First-principles data

formula  space group  system  functional  result  measured
LaCaAsSe  R3m  -  HSE06 hybrid DFT  lattice constant a 4.329 Å; lattice constant c 20.94 Å; density 4.880 g/cm³; mean distance to the nearest neighbour 3.013 Å; shortest distance between two atoms 2.982 Å  -
Ru4MnGe3  I4/mmm  -  DFT (PBEsol)  lattice constant a 4.220 Å; lattice constant c 11.93 Å  -
Sr2CuGa  R3m  Na substituting for Sr (site 1 of 2), 1 in 14  r2SCAN meta-GGA  lattice constant a 4.380 Å; lattice constant c 23.95 Å; mean distance from the doped site to its 6 nearest neighbours 3.169 Å; change in volume per atom -1.297 %  -
ordered Cd0.5Zn0.5Te  P3m1  substitutional As on the Te site (next to 1 Cd and 3 Zn), sublattice concentration 1/18  r2SCAN meta-GGA  lattice constant a 4.429 Å; lattice constant c 7.378 Å; mean distance from the doped site to its 4 nearest neighbours 2.474 Å; change in volume per atom -1.601 %  -
molybdenum mononitride  P3m1  substitutional Ru on the Mo site, sublattice concentration 1/18  r2SCAN meta-GGA  lattice constant a 2.861 Å; lattice constant c 2.854 Å; mean distance from the doped site to its 6 nearest neighbours 2.317 Å; change in volume per atom 0.379 %  -
ScSiGeTaO8  I-4m2  -  r2SCAN meta-GGA  lattice constant a 6.556 Å; lattice constant c 6.053 Å  -
In2Ni2Sr  -  (001)-oriented film, ≈10-Å-thick layer, indices in the ordered crystal's lattice basis  DFT (PBEsol)  lattice constant a 4.079 Å; lattice constant b 10.57 Å; mean distance to the nearest neighbour 2.577 Å; height between the outermost atoms 8.780 Å  -
InSr2As2  Cc  -  r2SCAN meta-GGA  lattice constant a 4.331 Å; lattice constant b 16.67 Å; lattice constant c 8.552 Å  -
beta-gallium mononitride  -  -  r2SCAN meta-GGA  lattice constant a 4.498 Å  a = 4.5 Å (cubic)
Zr3Nb2Sn3  P63/mcm  -  r2SCAN meta-GGA  lattice constant a 8.373 Å; lattice constant c 5.626 Å  -
Y3GeC  Cmcm  -  r2SCAN meta-GGA  lattice constant a 3.757 Å; lattice constant b 12.44 Å; lattice constant c 9.524 Å  -
GeBi2Sb2Te7  P-3m1  -  r2SCAN+rVV10  lattice constant a 4.313 Å; lattice constant c 24.25 Å  -